With r²SCAN+rVV10, we obtain for monoclinic (P21/c) Hf0.5Zr0.5O2 with Y on 6.25% of the cation sites and P on 6.25% of the cation sites (stress-free, one quasi-random Hf14Zr14Y2P2O64 cell) (remark: not checked against measurements) a bulk modulus (Voigt–Reuss–Hill average) of 184 GPa and a polycrystalline shear modulus in the Hill approximation of 82 GPa.
With r²SCAN-D4/SMD//B3LYP-D4, we obtain for the aqueous reaction of HF with Si(OH)3–NHSiH3 (a molecular model of silicon nitride) to cleave the Si–N linkage (no further explicit waters, etchant at 1 mol/L, associative path) (remark: this method missed its lab check; the change with temperature is unreliable; ωB97M-V's Si-N barriers are far below those from measured etch rates) a log10 k (Eyring, per bond, k in s⁻¹, 80 °C, 1 M etchant) of 5.3.
Calculations on a phosphorus–gallium divacancy (V_{P}–V_{Ga}) in zinc-blende GaP (F-43m) (charge -2) with DFT (r2SCAN) (remark: such values missed their lab check, which had only other elements; one k-point can split like atoms by about 0.3 eV) yield a mean initial-state Ga 2p binding energy shift of 2 atoms at 2.6 Å from the defect centre, relative to the pristine crystal of 0.09 eV, a mean initial-state P 2p binding energy shift of 2 atoms at 2.7 Å from the defect centre, relative to the pristine crystal of -1.41 eV, an initial-state P 2p core-level shift ΔEB with respect to the perfect crystal for the atom at 2.8 Å from the defect centre of -1.45 eV, an initial-state Ga 2p core-level shift ΔEB with respect to the perfect crystal for the atom at 3.2 Å from the defect centre of 0.36 eV, a mean initial-state P 2p binding energy shift of 2 atoms at 3.8 Å from the defect centre, relative to the pristine crystal of -0.42 eV and a mean initial-state Ga 2p binding energy shift of 2 atoms at 3.9 Å from the defect centre, relative to the pristine crystal of -0.78 eV.
Calculations on the reaction Co* + 2 H(Me2amd)(g) → Co vacancy holding 2 H + Co(Me2amd)2(g) (Me2amd = N,N'-dimethylacetamidinate) at a top Co atom (originally bonded to 5 O) on clean CoO(100) (1.42 nm² cell) with r²SCAN+rVV10 (remark: this method missed its lab check on which materials etch; a structure isn't fully relaxed; another spin state is close in energy) yield a ΔE_rxn per atom removed (overall reaction) of 0.71 eV.
With RPBE on rescaled r²SCAN geometries, we obtain for an excess chlorine atom in a-Ti35Al15N50 (mean over cells, without zero-point energy) (remark: not checked against measurements; the glass itself settled at a site, which makes this unsure; the glass itself settled at a saddle, which makes this unsure; a cell of the glass isn't fully settled; the settled glass's own saddles weren't calculated, which makes the barrier unsure; a most stable site has a host atom moved to another place, and a lower one may have been missed; one hop may have a higher saddle; an unconverged hop may be higher; leaves out a cell with no converged saddle; for H in metallic glasses such barriers are mostly above the measured ones; a learned potential made the glass) an Ea,diff of 3.60 eV.
Calculations on a missing Si atom adjacent to a S-on-C substitution (V_{Si}–S_{C}) in 4H-SiC (4H polytype, charge -2, Cs symmetry, atom: the defect's S, with 3 Si as neighbours) with RPBE at r²SCAN's lattice yield an Einstein frequency along the stiffest axis (all other atoms fixed) of 388 1/cm.
With PBEsol on HSE06 geometries, we obtain for a Mg-on-Zr substitution adjacent to a Hf-on-Zr substitution (Mg_{Zr}–Hf_{Zr}) in monoclinic ZrO2 (charge -1, spin 1/2, about C1 symmetry) (remark: this charge is never the stable one) a total spin population on the Hf atoms of -0.01 electrons, a total spin population on the Mg atoms of 0.00 electrons, a total spin population on the O atoms of 1.04 electrons and a total spin population on the Zr atoms of -0.03 electrons.
Calculations on an ordered monolayer of the phosphonic acid C6H6F9O3P (R-PO(OH)2 → RPO3H* + ½ H2, R = 1H,1H,2H,2H-perfluorohexyl) on clean RuAl(110) surface (2.28 molecules per nm², 2 per cell) with rev-vdW-DF2 (remark: not checked against measurements; r2SCAN+rVV10's magnetism here may be an artefact) yield a reaction energy per molecule relative to the uncoated surface and gas-phase molecules (negative = favorable) of -2.32 eV, a reaction energy per unit area relative to the uncoated surface and gas-phase molecules (negative = favorable) of -5.3 eV/nm² and a Φ_bare of 4.95 eV.
With ωB97X-D3(BJ), we obtain for the gas-phase Al(C2H5)2(CH3) + Zn(C2H5)2 ligand-exchange product complex before dissociation into Al(C2H5)3 and Zn(C2H5)(CH3) (singlet) an Al–C separation for the bond that undergoes scission in the reaction of 2.17 Å, a Mayer bond order (MBO) of the Al–C bond cleaved during the reaction of 0.51, a Zn–C separation for the bond that undergoes scission in the reaction of 3.72 Å, a Mayer bond order (MBO) of the Zn–C bond cleaved during the reaction of 0.00, an Al-C bond distance (bond that forms during the reaction) of 1.97 Å and a MBO of the Al–C bond that forms in the reaction of 1.07.
With PBEsol on HSE06 geometries, we obtain for interstitial H (charge +1; 5.3 Å into the amorphous Al2O3 from the interface at the N face (000-1) of GaN; nearest its centre are H at 0.0 Å, O at 1.0 Å and O at 1.7 Å) in a stack of Al2O3/GaN(0001) interface (remark: atoms' shifts narrowly missed their lab check; one small model of the interface; the glass has partly ordered; includes a wider rearrangement of the stack) an initial-state O 1s binding energy shift due to the defect, for a single atom 1.0 Å from the defect centre of 1.73 eV, an initial-state O 1s binding energy shift due to the defect, for a single atom 1.7 Å from the defect centre of 0.72 eV, a defect-induced initial-state Al 2p binding-energy shift for one atom 2.3 Å from the defect center (lower-valued of 2 site types at that distance) of 0.11 eV, an initial-state Al 2p core-level shift (CLS) in binding energy due to the defect for a single atom at 2.3 Å from its centre (higher in value of 2 inequivalent sites there) of 0.39 eV, an initial-state O 1s binding energy shift due to the defect, for a single atom 2.4 Å from the defect centre of 0.51 eV and an initial-state Al 2p binding energy shift due to the defect, for a single atom 2.4 Å from the defect centre of 0.68 eV.
Calculations on one C atom replacing Si in the vicinity of the SiO2/4H-SiC(1-100) interface (5.6 Å into the 4H-SiC from interface 2, at a site bonded to 4 C) with DFT (r2SCAN) (remark: one site in one model; shallow levels aren't counted) yield an equilibrium defect charge for any Fermi-level position in the band gap of 4H-SiC of 0.00 e.
With DD-r²SCAN, we obtain for Co on Al's site in rhombohedral LaAlO3 (R-3c) (net spin 0 μB at charge 0 and 1 μB at charge -1, in a metastable form at charge -1) (remark: a lower electronic state was found; such values missed their lab check) a Franck–Condon energy EFC in final charge state 0, from the ground-state geometry of initial charge state -1 of 1.40 eV, an electron–phonon coupling strength (Huang–Rhys factor) in charge state 0, from the geometry of charge state -1 of 24, a ħω_eff, charge state q = 0, along the 0/-1 configuration coordinate of 53 meV, a Franck–Condon energy EFC in final charge state -1, from the ground-state geometry of initial charge state 0 of 1.46 eV, an electron–phonon coupling strength (Huang–Rhys factor) in charge state -1, from the geometry of charge state 0 of 26 and a ħω_eff, charge state q = -1, along the 0/-1 configuration coordinate of 53 meV.